Computed values

At the DFT-r2SCAN level, Pt2Al3 [P-3m1] (remark: not checked against measurements) shows a bulk ballistic G/A along [11-20] (T = 300 K) of 0.484 ×10¹⁵ S/m².
At the DFT-r2SCAN level, Pt2Si [I4/mmm] (remark: not checked against measurements) shows a bulk ballistic G/A along [001] (T = 300 K) of 0.993 ×10¹⁵ S/m².
At the DFT-r2SCAN level, Al2Sc [Fd-3m] (remark: not checked against measurements) shows a bulk ballistic G/A along [110] (T = 300 K) of 0.544 ×10¹⁵ S/m².